Calculated properties

r2SCAN meta-GGA run on ZnCd3Se4 (space group P-43m), In substituting for Zn, 1 in 4 finished: lattice constant a = 6.074 Å, mean distance from the doped site to its 4 nearest neighbours = 2.667 Å, change in volume per atom = 2.615 %
r2SCAN meta-GGA run on rhombohedral Y8ZnTe4Se3 (space group R-3m) finished: lattice constant a = 8.406 Å, lattice constant c = 21.11 Å